Formula  System  Method  Remark  Reaction energy (from the separated reactants to the adsorbed products) [eV]
amorphous HfO₂ with 6.7 OH/nm²  reaction HfCl4 → HfCl3* + Cl* at a full inhibitor layer of benzotriazole (bound by benzotriazole + OH* → C6H4N3* + H2O; 4.2 per nm²), less one molecule per cell,, A = 1.19 nm² per cell  optB88-vdW//r²SCAN+rVV10  not checked against measurements; one patch of a glass that a learned potential made; other bonds change too  -1.26